CsAgF3 [No. 140] was studied in r²SCAN, where its largest atom-resolved magnetic moment equals 0.42 μ_B, its Js equals 0.00 T and its FM stabilisation energy against the most favourable competing order equals -26.2 meV per magnetic atom.
NiCoO2(OH)2 [No. 1] was studied in r2SCAN+U+rVV10, where its largest atom-resolved magnetic moment equals 1.00 μ_B, its Js equals 0.19 T and its FM stabilisation energy against the most favourable competing order equals 9 meV per magnetic atom.
Within HSE06, NaMoSi2O6 [No. 2] is found to have a largest atom-resolved magnetic moment of 1.57 μ_B and a Js of 0.00 T.
When FeF3 (R-3c) is measured, the ordered moment is 4.45 μB (rhombohedral, for Fe, neutron diffraction) and the saturation magnetisation is 0.004 T (300 K, weak ferromagnetic moment). Within r2SCAN+U+rVV10, rhombohedral FeF3 [No. 167] is found to have a largest atom-resolved magnetic moment of 4.08 μ_B, a Js of 0.00 T and a FM stabilisation energy against the most favourable competing order of -127 meV per magnetic atom.